With r2SCAN+rVV10, we obtain for (Y, Ta) co-doped BaZrO3 perovskite (1 Y and 1 Ta on Zr sites per 8 f.u.) (lowest-energy configuration found, relaxed to zero stress, space group P4/m) (remark: not checked against measurements) an average bond length dav of Y of 2.210 Å, a d_min of Y bonds of 2.190 Å, an effective coordination number (ECoN) of Y of 6, a largest Y displacement magnitude u_max from ideal positions of 0.00 Å and a largest O displacement magnitude u_max from ideal positions of 0.30 Å.
Calculations on the reaction Ni(tmeda)Cl2* → Ni(CH3N(CH2)CH2CH2N(CH3)CH3)Cl2* + H* on Ni/Si-terminated NiSi(111) precovered with 2.6 H per nm² (1.54 nm² cell, tmeda: tetramethylethylenediamine) with RPBE//rev-vdW-DF2 (remark: an adsorbed state may be short-lived; only an estimate, as no saddle converged; may be bound too weakly, as this method favours another spin) yield an Ea from the adsorbed reactant of 2.45 eV.
Calculations on Ru [Fm-3m] (under a constant hydrostatic pressure of 4 GPa, in shear on (111) along [11-2], other stresses relaxed, stress and strain counted from the hydrostatic state) with DFT (r2SCAN) (remark: past the first instability in r2SCAN) yield a Ru–Ru distance for the most elongated Ru–Ru neighbor pair under 10.5% shear strain of 2.799 Å, a Ru–Ru distance for the most elongated Ru–Ru neighbor pair under 14% shear strain of 2.850 Å, a Ru–Ru distance for the most elongated Ru–Ru neighbor pair under 17.5% shear strain of 2.905 Å, a Ru–Ru distance for the most elongated Ru–Ru neighbor pair under 21% shear strain of 2.959 Å and a Ru–Ru distance for the most elongated Ru–Ru neighbor pair under 24.5% shear strain of 3.016 Å.
Calculations on antipolar o-Hf0.5Zr0.5O2 (Pbca) with 6.25% of cation sites occupied by Mg and 12.5% by Nb (fully relaxed, single Hf13Zr13Nb4Mg2O64 SQS) with r2SCAN+rVV10 (remark: not checked against measurements) yield a ΔE relative to the polar Pca2_1 phase of -11.3 meV per formula unit.
Calculations on Al(CH3)3* → Al(CH3)2* + CH3* on the (110) face of RhAl, Al/Rh-terminated, with 3.0 PF3 nm⁻² preadsorbed (in-plane cell area 1.01 nm²) with r2SCAN+rVV10//rev-vdW-DF2 (remark: the same calculation in rev-vdW-DF2 missed its lab check on clean surfaces' barriers; a bond is so stretched that an adsorbate may be little more than its pieces; an adsorbed state may be short-lived) yield an Ea from the adsorbed reactant of 0.05 eV.
Calculations on ZrO2 (polar orthorhombic, No. 29) doped with Ca and Ta on 6.25% and 12.5% of the cation sites respectively (stress-free, single Zr26Ta4Ca2O64 special quasirandom structure, collective polarization reversal through the Pbcm intermediate with oxygen crossing the cation planes) with DFT-PBEsol (remark: the same calculation in r2SCAN+rVV10 missed its lab check; real films switch at far lower fields) yield an Ec (intrinsic, max. path slope, forward) of 15.2 MV/cm and an intrinsic coercive field from max. dE/dP along the path, backward switching of 18.5 MV/cm.
With DD-PBE0 on HSE06 geometries, we obtain for the vacancy-scandium pair (VN–ScAl) in wurtzite aluminum nitride (charge -2, spin 1/2, about C1 symmetry, nucleus: N with 4 Al at 1.85 to 1.98 Å, 3.55 Å from the atom with the most spin) an isotropic ¹⁴N hfcc of 22.9 MHz, an axial part b of the ¹⁴N hyperfine interaction (A∥ = a_iso + 2b) of 2.09 MHz, a ¹⁴N quadrupole coupling constant e²qQ/h of -0.28 MHz and an integrated spin magnetization in the atom's Voronoi volume of 0.049 electrons.
Calculations on an O atom (in O2Ru; bonded to Ru, and to 2 W of the surface) of reacted RuO4 (split into O2Ru (on W) and 2 × O (on W)) on W(110), with half a layer of O in threefold hollows (2×1) (coverage 0.88 per nm²) with RPBE ΔSCF on r2SCAN+rVV10 geometries (remark: not checked against measurements; other products may be lower) yield a ΔBE(O 1s) vs. O bonded to Ru in RuO4(g) (adsorbate-free surface work function Φ added) of -4.16 eV.
With DFT (r2SCAN), we obtain for C on O's site next to a vacancy of O in α-Al2O3 [R-3c] (net spin 0 μB at charge +2 and 1 μB at charge +1, in a metastable form at charge +2) (remark: a lower electronic state was found; the carrier changes its orbital on the way; one vibration describes it poorly; from an extrapolated curve; such barriers missed their lab check, and real ones can be far lower) a classical activation energy for electron capture at charge +2, from the CC diagram of 0.37 eV.
Calculations on a free-standing (101) film of 5 cation layers cut from polar orthorhombic (Pca21) ZrO2 (polar axis c, bare) with r2SCAN+rVV10 (remark: not checked against measurements) yield a parent-crystal ΔE vs. bulk monoclinic (P21/c) of 34.8 meV per cation.
With HSE06 + a hydrogenic model with r2SCAN's band mass, we obtain for selenium incorporated on the arsenic sublattice (SeAs) in Al8SbAs7 [F-43m] (ordered alloy, 24g Wyckoff site, 4-fold Al coordination, average bond length 2.47 Å) (remark: this method missed its lab check) a donor level (1+/0) above Ev of 1.63 eV and a donor level (1+/0) below Ec of 0.03 eV.
Calculations on the reaction AsH3(g) + Cl* → AsH2* + HCl(g) (exchange with a surface group; the two bonds swap partners) at a surface Ge atom on Ge(001)-2x1:Cl (A = 2.56 nm² per surface cell) with r2SCAN+rVV10 (remark: not checked against measurements; a higher saddle may lie on the way; the saddle covers only a later part of the step) yield an Ea from the adsorbed state of 0.61 eV, a TS energy vs. separated reactants of 0.47 eV and an energetic span of the reaction path, desorption included (largest rise from any state to a later one) of 0.61 eV.
Calculations on O transfer to the surface (RuO4* → RuO3* + O*) on the Al-terminated RuAl(100) slab with a preadsorbed H layer of 16.7 atoms nm⁻² (in-plane cell area 1.07 nm²) with harmonic transition-state theory on optB88-vdW//rev-vdW-DF2 (remark: the same calculation in rev-vdW-DF2 missed its lab check on clean surfaces' barriers; the saddle has no imaginary mode on a rigid slab; the surface itself rearranges; the layer rearranges into a higher form than its reference, and a lower one may exist; may be too fast, as any rise to the separated fragments isn't counted) yield a log10 of the probability of reaction per impinging gas molecule at 300 °C, provided the layer does not block it of 0.0.
Calculations on Ge on La's site next to a vacancy of O in hexagonal La2O3 [P-3m1] (charge 0, spin 1/2, on the O site with 4 La at a mean 2.39 Å, about Cs symmetry, nucleus: La with 6 O at 2.36 to 2.56 Å, 3.97 Å from the atom with the most spin, mean of 2 alike) with r2SCAN on HSE06 geometries (remark: this charge is never the stable one) yield an integrated spin magnetization in the atom's Voronoi volume of 0.032 electrons.
With r2SCAN+rVV10, we obtain for an O atom (in C5H7O2; bonded to C; accepting 3 H bonds from O) of reacted acetylacetone (enol) (split into C5H7O2 (on Hf) and H (on O)) on hydroxylated monoclinic HfO2(-111), with 2.3 terminal OH, 2.3 bridging OH and 2.3 H2O per nm² (coverage 0.76 per nm²) (remark: other products may be lower) an O–C bond length of 1.26 Å, a shortest H-bond length H···A (accepted from O) of 1.63 Å and a vertical offset Δz from the highest non-H atom of the pre-adsorption surface of 1.2 Å.
With harmonic transition-state theory on rev-vdW-DF2, we obtain for the reaction Rh(MeCp)(chd)* → Rh(MeCp)* + chd* on Rh(111) precovered with 7.6 CO per nm² (1.57 nm² cell, chd: 1,3-cyclohexadiene) (remark: this method missed its lab check on clean surfaces' barriers; the barrier may be too high, as the path starts above the reactants' lowest state; may be too fast, as any rise to the separated fragments isn't counted) a log10 of the forward rate constant in s⁻¹ at 200 °C of -0.5, a log10 of the forward rate constant in s⁻¹ at 300 °C of 1.8 and a log10 of the forward rate constant in s⁻¹ at 400 °C of 3.3.